First-principles data

DFT (r2SCAN) gives WMn4Fe (Cmmm) an enthalpy of formation of 0.1 eV atom⁻¹.
DFT (r2SCAN) gives TaRu27Si26 (Pm-3m) a volumetric mass density of 8.95 g cm⁻³, an energy relative to competing phases of 19 meV atom⁻¹, a cohesive energy Ec of 6.18 eV atom⁻¹ and a density of states at the Fermi level of 0.12 per eV per atom.
r2SCAN+rVV10 gives PbIn4Te3 (I4/mcm) an incompressibility of 33 GPa.
r2SCAN+rVV10 gives Mn3InGaAs4 (Pm) a cell volume per atom of 20 Å3/atom.